{"compound": "DyZn5", "space_group": "P6/mmm", "method": "DFT (r2SCAN)", "colour CIELAB (L*)": 79, "colour CIELAB (a*)": -1, "colour CIELAB (b*)": 1, "colour CIELAB (C*)": 1}
{"compound": "NP2Zr6", "space_group": "C2/m", "method": "DFT (r2SCAN)", "field gradient Vzz (P) [×10²¹ V/m²]": -2.10, "field gradient's asymmetry (P)": 0.87, "field gradient Vzz (N) [×10²¹ V/m²]": -1.30, "field gradient's asymmetry (N)": 0.95, "quadrupole coupling size (N) [MHz]": 0.641, "highest NQR line (N) [MHz]": 0.634}
{"compound": "C2H4LiNaO5", "space_group": "P-1", "method": "r2SCAN+rVV10 shifted to the HSE06 gap", "refractive index at 589 nm (at 5° from a)": 1.40, "refractive index at 589 nm (at 44° from b)": 1.51, "refractive index at 589 nm (at 24° from c)": 1.60}
{"compound": "Ba6IrF", "space_group": "R-3", "method": "DFT (r2SCAN)", "plasma frequency [eV]": 1.48, "rms Fermi velocity [×10⁵ m/s]": 2.79, "resistivity times mean free path [×10⁻¹⁶ Ω m²]": 65.4, "lowest plasma frequency [eV]": 1.41, "highest plasma frequency [eV]": 1.59, "resistivity times mean free path along best axis [×10⁻¹⁶ Ω m²]": 59.7}